[r²SCAN] Nb₂O₅ (#82): ρ_calc = 4.58 g/cm3, ΔE vs. competing phases = 6 meV per atom, E_coh = 6.75 eV/atom; vs measured: Nb2O5 (phase not stated): density = 4.548 g/cm³ (293 K), cohesive energy = 6.79 eV per atom
[r2SCAN+D4] HgSO₄ (#31): total magnetic moment per atom = 0.00 Bohr magnetons per atom